Calculated properties

Crystal & Case & Functional & Remark & Result \\
\hline
an isolated pair of neutral S and V atoms & lowest electronic state found, head-on collision, by centre-of-mass energy & scalar-relativistic LDA & not checked against measurements & turning-point distance for a collision energy of 1 eV 1.505 Å; turning-point distance for a collision energy of 3 eV 1.457 Å; turning-point distance for a collision energy of 10 eV 1.340 Å; turning-point distance for a collision energy of 30 eV 1.151 Å; turning-point distance for a collision energy of 100 eV 0.908 Å; turning-point distance for a collision energy of 300 eV 0.693 Å \\
Si (001) (2×1 phase, H-capped elsewhere) & band of the rock of SiH3 bonded to Ge (2 modes per cell) at the reacting site after the step Si2H6(g) → SiH3* + SiH3* (at neighbouring atoms of two dimers in one row (bare Si and bare Ge)), 2.4 nm² cell & rev-vdW-DF2 & the product may have lower forms & intensity-weighted average harmonic wavenumber 487 1/cm \\